First-principles data

| Formula | Case | Theory | Remark | Result |
|---|---|---|---|---|
| amorphous 3:1:1 indium-gallium-zinc oxide | O atom (neighbours Ga at 1.82 Å (which has 5 O), In at 2.04 Å (5 O), In at 2.12 Å (6 O); 2.85 Å from the defect) at interstitial H (charge -1; as H on metal; nearest metals In at 2.0 Å, In at 2.0 Å, In at 2.8 Å, In at 2.9 Å and In at 3.0 Å) | HSE06 on r²SCAN geometries | such values missed their lab check; a learned potential made the glass; usually not the lowest form at this charge; includes a lasting rearrangement of the glass; the sign means little, as η is near 1 | oxygen-17 quadrupolar coupling C_Q 4.82 MHz; EFG asymmetry parameter η 0.89 |
| gas-phase reaction Sr(Me-amd)2 + H2O → Sr(OH)(Me-amd) + HMe-amd | Me-amd: N,N'-dimethylacetamidinato | transition-state theory on CCSD(T)//PBE0-D3(BJ) | not checked against measurements; the saddle lies below the separated products; the reactants first form a complex; the barrier from the reactants' complex may be much higher | log10 of the reaction frequency per molecule (s⁻¹) in 100 Pa of co-reactant at 200 °C 4.5; log10 of the reaction frequency per molecule (s⁻¹) in 100 Pa of co-reactant at 300 °C 5.4; log10 of the reaction frequency per molecule (s⁻¹) in 100 Pa of co-reactant at 400 °C 6.0 |